Calculated properties

ordered Al$_{0.2}$Sc$_{0.8}$N (R$\bar{3}$m), -1% biaxial strain in the (0001) plane | PET-OMat-S (machine-learned potential) | strain energy per atom 3.288 meV atom⁻¹ | mean in-plane normal stress in the tension-positive convention -4.907 GPa
delta-molybdenum mononitride (P6$_3$mc), +1% uniaxial strain along [0001] | MACE-MPA-0 (machine-learned potential) (remark: doubtful) | strain energy per atom 1.988 meV atom⁻¹ | σ (uniaxial, tension positive) 6.692 GPa
ordered Ge$_{0.4}$Si$_{0.6}$ (R$\bar{3}$m), +4.5% biaxial strain in the (11-20) plane, other dimensions held | DFT-LDA | strain energy per atom 51.29 meV atom⁻¹ | mean in-plane normal stress in the tension-positive convention 8.102 GPa
PdNi3Si4 (Pm), +2% biaxial strain in the (100) plane, other dimensions held | GFN1-xTB (tight binding) (remark: doubtful: it relaxed to a cell whose proportions differ from the given one's by over 8%) | strain energy per atom 7.196 meV atom⁻¹ | mean in-plane normal stress in the tension-positive convention 3.525 GPa
ordered NbAs$_{0.5}$P$_{0.5}$ (Imm2), +1.5% uniaxial strain along [001] | GGA-PBE | strain energy per atom 2.161 meV atom⁻¹ | σ (uniaxial, tension positive) 2.525 GPa
InGaAl2Se6 (R3), +1% uniaxial strain along [11-20] | WC | strain energy per atom 0.554 meV atom⁻¹ | σ (uniaxial, tension positive) 0.875 GPa
white tin (tin), +1% biaxial strain in the (001) plane | PET-OMat-S (machine-learned potential) | strain energy per atom 1.952 meV atom⁻¹ | mean in-plane normal stress in the tension-positive convention 1.095 GPa
Ge7C (P3m1), +1.6% biaxial strain in the (0001) plane | PET-MAD-S 1.6 (machine-learned potential) | strain energy per atom 5.441 meV atom⁻¹ | mean in-plane normal stress in the tension-positive convention 2.634 GPa